DFT results

With PBEsol on HSE06 geometries, we obtain for an N vacancy (charge -1; 4.0 Å into the amorphous Si3N4 from the interface at the N face (000-1) of GaN; nearest its centre are Si at 1.3 Å, Si at 2.1 Å and N at 2.3 Å) in a stack of Si3N4 on the polar faces of GaN (remark: atoms' shifts narrowly missed their lab check; one small model of the interface; a bond of the stack has broken) an initial-state N 1s binding-energy shift caused by the defect (one atom 2.8 Å from the defect's centre) of -0.35 eV, an initial-state N 1s binding-energy shift caused by the defect (one atom 3.0 Å from the defect's centre, the lower in value of 2 sorts there) of -0.38 eV, an initial-state N 1s binding-energy shift caused by the defect (mean over 2 atoms 3.0 Å from the defect's centre, the higher in value of 2 sorts there) of -0.24 eV, an initial-state Si 2p binding-energy shift caused by the defect (one atom 3.0 Å from the defect's centre) of -1.58 eV, an initial-state Si 2p binding-energy shift caused by the defect (one atom 3.1 Å from the defect's centre, the lower in value of 2 sorts there) of -0.35 eV and an initial-state Si 2p binding-energy shift caused by the defect (one atom 3.1 Å from the defect's centre, the higher in value of 2 sorts there) of -0.12 eV.